## Ti3Ag (space group Pm-3n)
HISS results
DOS within ~0.2 eV of EF: 0.715 states/eV per atom

## Y2Sc2CSb2 (space group #139)
DFT-r2SCAN results
DOS within ~0.2 eV of EF: 0.904 states/eV per atom

## Pd3AgCu2 (space group #123)
HISS+SOC results
DOS within ~0.2 eV of EF: 0.177 states/eV per atom

## InBi (space group F-43m)
r2SCAN+D3(BJ) results
DOS within ~0.2 eV of EF: 0.039 states/eV per atom

## Hf2PSe2 (space group R-3m)
DFT (LDA) results
DOS within ~0.2 eV of EF: 0.294 states/eV per atom

## ScAgCuSi (space group F-43m), on the lattice of ScAgCuAl
rMS-RPBEl results
DOS within ~0.2 eV of EF: 0.331 states/eV per atom
average vF: 7.522 10⁵ m/s

## Y6InBiO2 (space group #225), -0.5% uniaxial strain along [110]
DFT-HSE06 results
DOS within ~0.2 eV of EF: 0.799 states/eV per atom
strain-induced change in total energy: 0.109 meV/atom
uniaxial stress (+ tensile, − compressive): -0.361 GPa

## Ti6CoSe2 (space group #189)
mBEEF results
DOS within ~0.2 eV of EF: 0.646 states/eV per atom